| formula | symmetry | case | functional | remark | result |
|---|---|---|---|---|---|
| Zr₃GeSi | Cmmm | (1 2 0) surface plane | r2SCAN | - | surface energy γ 2.01 J/m² |
| CsLiCrO₄ | F4̄3m | (1 1 0) surface plane, NM calculation | r2SCAN | - | surface energy γ 0.36 J/m² |
| Ag₂CuGaO₄ | P2/m | - | r2SCAN+U | - | site magnetic moment (max.) 0.94 μ_B; magnetisation μ0M 0.00 T; lowest energy among non-FM spin configurations, referenced to FM -34 meV per magnetic atom |
| Ag₂Ga₂Te₃Se | C2 | - | Boltzmann equation in r2SCAN+rVV10 | - | fractional contribution of intermode tunnelling to κph at T = 300 K from the phonon Boltzmann equation in r2SCAN 8.81 %; κL anisotropy (max/min) at 300 K from the r²SCAN phonon BTE 1.15; r2SCAN BTE phonon thermal conductivity κph in the direction of poorest heat conduction at 300 K 0.96 W m-1 K-1; mean ratio of phonon line width to phonon frequency at 300 K (DFT-BTE, r2SCAN) 4.05 %; direction-averaged lattice thermal conductivity κL at 300 K from dispersion-corrected r2SCAN 1.05 W m-1 K-1 |
| Nd₆RuO₁₂ | R3̄ | - | r2SCAN | 4f moments left out; the magnetic order is undecided | site magnetic moment (max.) 1.10 μ_B; magnetisation μ0M 0.08 T; lowest energy among non-FM spin configurations, referenced to FM 1 meV per magnetic atom |
| Sc₂PdAl | P4/mmm | - | r2SCAN | - | elastic shear modulus 45 GPa; Young's modulus 117 GPa |
| AgCuAl₂S₄ | I4̄2m | - | perturbation theory (r2SCAN) | - | high-frequency dielectric constant used as input to AMSET 5.6 |
| RbTe | P6₃/mmc | - | r2SCAN | - | E_f -0.99 eV/atom |
| VPd₆Al | P4/mmm | - | r2SCAN | - | bulk elastic modulus 185 GPa |
| Ca₂Cu₂Sn₃ | Cmcm | - | r2SCAN | - | calculated bandgap energy 0.00 eV |
| Sc₂Os₁₂P₇ | P6̄ | - | r2SCAN with the coupling to phonons | - | γ (r2SCAN) 36.17 mJ/(mol K²) |
| Sc₃Se₄ | C2/m | - | r2SCAN+rVV10 | - | atomic volume 22.4 Å3/atom |
| TmIr₃B₂ | P6/mmm | - | r2SCAN | - | spectral width of the hyperbolic region 0.00 eV; chroma 9; lightness in CIE L*a*b* colour space 80; CIELAB red–green component -3; CIE 1976 colour parameter b* 9; lowest plasma energy Ep over electric-field directions 3.30 eV |
| Sr₂P₂S₆ | P2₁/c | (1 0 2̄) surface plane | r2SCAN | - | surface energy γ 0.30 J/m² |
| CuBe2GaTe4 | I-4 | (110) surface | r2SCAN | may be polar | surface energy γ 0.46 J/m² |
| Ca3TeSe2 | Immm | (001) surface | r2SCAN+rVV10 | - | ionization potential (IP) 4.68 eV |